Calculated properties

| compound | symmetry | functional | remark | highest Γ-point phonon frequency [1/cm] |
|---|---|---|---|---|
| Sc₂In₂AlN₅ | C2/m, monoclinic | r²SCAN | without LO-TO splitting | 646 |
| A15 V₃Sn | - | DFT-LDA | without LO-TO splitting | 269 |